With r2SCAN+rVV10, we obtain for Cu2GeS3 (010) grown on ZnTe (110) a work of separation of 0.281 J/m2, a shortest interfacial contact distance of 2.39 angstrom and a potential step due to the interface dipole of 0.224 eV.